Compound  Symmetry  Theory  Remark  Result
InGa3Te3Se  P3m1  PET-OMat-S+D3(BJ) (machine-learned potential)  -  K0 28 GPa
BaLaAg2Zn2  P-3m1  r2SCAN  -  bulk resistivity at room temperature 34.2 micro-ohm cm
gallium dibromide  C2/m  rVV10  doubtful: it relaxed to a cell whose proportions differ from the given one's by over 8%; without LO-TO splitting  highest Γ-point phonon frequency 294 cm⁻¹
KTlSn2Br6  R3  SOGGA  -  lowest zone-center optical phonon frequency (negative if imaginary) 33.25 cm⁻¹
FrSr2F5  I4/mmm  HSE06  -  conduction-band effective mass 0.49 m₀
LuScInF7  Amm2  HSE06  doubtful: it includes the strain energy of another functional's geometry  enthalpy of mixing ΔH_mix from the Cmmm end members Sc2InF7 and Lu2InF7 8.846 meV/atom
AgCuTl2S4  I-42m  r2SCAN  without LO-TO splitting  highest Γ-point phonon frequency 291 cm⁻¹
SnGeSiO6  P312  HSE06  -  computed minimum direct band gap 4.369 eV
W3Te4  P63/m  PBEsol  -  lowest zone-center optical phonon frequency (negative if imaginary) 52.89 cm⁻¹
Cu2HgBr2ClI  P1  HSE06  -  frequency of the highest optical mode at Γ in the computed cell 216.8 cm⁻¹; enthalpy of mixing ΔH_mix from the P1 end members Cu2HgBr3I and Cu2HgCl3I -0.021 meV/atom
Sc3In2N5  I4/mmm  r2SCAN  -  conduction-band effective mass 0.34 m₀
HfNb2Au  P4/mmm  HSE06  doubtful  average Fermi velocity 3.564 10⁵ m/s